compound & symmetry & method & average volume per atom [A^3/atom] \\
\hline
TeSe$_2$O$_6$ & R3 & r²SCAN+rVV10 & 15.4 \\